DFT results

| crystal | space group | theory | electron effective mass [electron masses] |
|---|---|---|---|
| CoLa2O6Pd | R-3 | r²SCAN+U | 2.90 |
| ordered Sr0.5Ca0.5AgF3 | P2_1/c | r2SCAN meta-GGA | 0.56 |
| F14K4Sb2Sn | P-1 | r2SCAN meta-GGA | 1.70 |
| H10O18S2Zn7 | P-1 | r2SCAN meta-GGA | 0.45 |
| Ca2CrNbO6 | P2_1/c | r²SCAN+U | 0.98 |
| AcO8Rb3V2 | P-3m1 | r2SCAN meta-GGA | 1.90 |
| AgGaMg2S4 | I-42m | r2SCAN meta-GGA | 0.25 |
| KUNbO6 | Pnma | r2SCAN meta-GGA | 21.00 |